crystal & symmetry & system & method & remark & result \\
\hline
zinc beryllium oxide (ZnBeO₂) & P4₁2₁2 & - & HSE & - & volume 9.3 Å³ per atom \\
MgBe2Te2Se & P3m1 & - & HSE & - & calculated band gap 3.09 eV \\
magnesium tungsten nitride (Mg₃WN₄) & Pmn2₁ & - & r2SCAN+rVV10 & - & shear modulus 66 GPa; Young's modulus 169 GPa \\
HfFe2Co3 & P-3m1 & - & r²SCAN & - & largest atomic moment 3.15 μB; magnetisation 1.58 T; size of the spin polarisation at Fermi level 17 %; lead of parallel spins over the best other order 72 meV per magnetic atom \\
NiCu2Be2 & I4/mmm & (110) surface, no spin & r²SCAN & - & work function 5.11 eV \\
manganese scandium hafnium nitride (MnScHf₃N₅) & P3m1 & neutral missing nitrogen atom (v_N) & r²SCAN & - & change of the net moment by a vacancy 0.64 μB \\
Na2ScInS4 & P2/m & - & r²SCAN & - & shear modulus 34 GPa; Young's modulus 85 GPa \\
MgSiN₂ & R-3m & fluorine interstitial (Fᵢ) & r2SCAN, against HSE06's band edges & - & defect's donor level, below the conduction-band bottom 3.67 eV; defect's acceptor level, above the valence-band top 2.75 eV; defect's deepest level, from the nearer band edge 2.75 eV \\
Ba3GaN3 & P21/c & - & HSE & - & calculated least direct gap 2.47 eV; calculated band gap with spin-orbit coupling 2.38 eV \\
titanium molybdenum nitride (Ti₁₁Mo₅N₁₅) & P4mm & - & r²SCAN & - & bulk modulus 306 GPa \\
Cu₈As₁₅TeO₄₈ & C2 & (001) surface, slab: large & RPBE & relaxed again to a volume 11% larger than its try's & adsorption energy of OOH by RPBE 3.99 eV \\
Sr₄ScAlO₆Cl₂ & Pmma & - & r2SCAN+rVV10 & - & volume 15.6 Å³ per atom \\
rubidium protactinium oxide (RbPa₃O₈) & R-3m & - & r2SCAN+rVV10 & - & volume 15.0 Å³ per atom \\
palladium indium boride (Pd₂₀In₄B₃) & P-3m1 & (10-10) surface & r²SCAN & - & surface energy 1.50 J/m² \\
scandium aluminum nitride (Sc₄AlN₃) & Pmmn & (109) surface & r²SCAN & - & work function 3.02 eV \\
barium lead molybdenum oxide (Ba₂₃PbMo₈O₄₈) & P1 & - & r2SCANh & - & calculated band gap 3.18 eV \\
rhenium bromide (ReBr₃) & R-3m & - & HSE & - & calculated least direct gap 1.48 eV; calculated band gap with spin-orbit coupling 1.45 eV \\
Th₃Bi intermetallic & P4/nmm & - & r²SCAN & - & bulk modulus 60 GPa \\
magnesium rhodium germanide (MgRh₃Ge₂) & Pnma & (101) surface & r²SCAN & - & surface energy 1.51 J/m² \\
K2VSbSeS4 & Pnma & - & r2SCAN+rVV10 & - & energy of formation -1.02 eV per atom \\
Ba₂LuMgH₃O₃ & R3m & - & HSEsol & - & energy of formation -1.98 eV per atom \\
Y2Pt2O7 & Fd-3m & - & r²SCAN & - & calculated least direct gap 2.22 eV \\
bismuth selenide (Bi₂Se₃) & C2/c & (001) surface & r2SCAN+rVV10 & - & ionization potential 5.95 eV \\
Li₂BeZnGa₂As₄ & P-4m2 & - & r2SCAN+rVV10 & - & density 4.82 g/cm³; cohesive energy 3.20 eV/atom \\
perovskite CaNbO₃ & - & - & r²SCAN & - & calculated band gap 0.00 eV \\
GeSi4C5 & I-4 & - & HSE & - & energy of formation -0.14 eV per atom \\
MoGa3Al & R-3m & - & r²SCAN & - & shear modulus 68 GPa; Young's modulus 166 GPa \\
Zr8W16O63Te & R3 & - & r²SCAN & - & density 5.10 g/cm³; energy above competing phases 73 meV/atom; cohesive energy 6.63 eV/atom \\
CaAlSiO4F & C2/c & - & r2SCAN+U, scaled to measurement & - & energy of Mn²⁺'s emission from r2SCAN+U 1.97 eV \\
Au₄Ge₃P₅ & Pc & - & r²SCAN & - & bulk modulus 91 GPa \\
sodium cobalt selenide (NaCo₃Se₃) & P6₃/m & - & r²SCAN & - & energy of formation -0.43 eV per atom \\
rhodium indium phosphide (Rh₃In₂P) & P4₁32 & - & GGA-PBEsol & - & net moment 0.00 μB per atom \\